Simulation summary

bare β-Si3N4(0001), surface Si atom (bonded to 3 N, and to N of the adsorbate; 0.2 Å below the adsorbate-free surface's top heavy atom; one of 3 alike) beside intact adsorbed Zr(NEtMe)4, coverage 0.67 per nm²
functional: PBEsol ΔSCF on r2SCAN+rVV10 geometries
remark: its lab check passed, but had no case like this; the surface is metastable, as it has a lower form; partly dissociated, with a bond stretched by over 18%
E_B(Si 2p3/2) (adsorbate-free surface E_vac = 0, calibrated to one experimental line): 106.97 eV
Si 2p3/2 binding energy shift relative to the substrate peak: 0.24 eV

α-cristobalite SiO2(101) surface carrying 4.9 Si-H per nm², surface Si atom (bonded to 3 O, and to O of the adsorbate; 0.1 Å below the adsorbate-free surface's top heavy atom; one of 2 alike) beside reacted O3 (split into OH (with H from the slab, on Si) and HO2 (with H from the slab, on Si)), coverage 0.61 per nm²
functional: PBEsol ΔSCF on r2SCAN+rVV10 geometries
remark: its lab check passed, but had no case like this; other products may be lower
E_B(Si 2p3/2) (adsorbate-free surface E_vac = 0, calibrated to one experimental line): 108.05 eV
Si 2p3/2 binding energy shift relative to the substrate peak: -0.08 eV

(NH2 + H)/Si(100)-(2×1) (one pair per dimer, all NH2 on one side of the row), surface Si atom (bonded to 3 Si, and to F of the adsorbate; 2.8 Å below the adsorbate-free surface's top heavy atom) beside reacted NF3 (split into N (on Si) and 3 × F (on Si)), coverage 0.85 per nm²
functional: HSE06 ΔSCF on r2SCAN+rVV10 geometries
remark: other products may be lower
E_B(Si 2p3/2) (adsorbate-free surface E_vac = 0, calibrated to one experimental line): 104.45 eV
Si 2p3/2 binding energy shift relative to the substrate peak: 1.10 eV

Si0.5Ge0.5(100) with Si–OH and Ge–H on every dimer, alternating sides along the dimer row, Si atom (in Cl3Si; bonded to 3 Cl, and to O of the surface) of reacted SiHCl3 (split into Cl3HOSi (with OH from the slab, with no bond to the surface) and H (on Si)), coverage 0.82 per nm²
functional: HSE06 ΔSCF on r2SCAN+rVV10 geometries
remark: its lab check passed, but had no case like this; one random arrangement of the alloy; other products may be lower
E_B(Si 2p3/2) (adsorbate-free surface E_vac = 0, calibrated to one experimental line): 108.29 eV
Si 2p3/2 binding energy shift relative to the substrate peak: 4.55 eV